Formula  Symmetry  System  Functional  Remark  Result
PtS  #131  N(S) defect, doped at 1 in 16, biaxially strained by -1% in the (001) plane  PBE  doubtful: it includes the strain energy of another functional's geometry  substitution energy E_sub 2.72 eV
Al2InGa3Sb6  #8  -  r²SCAN  -  harmonic average of the effective mass of holes over crystal directions 0.085 m₀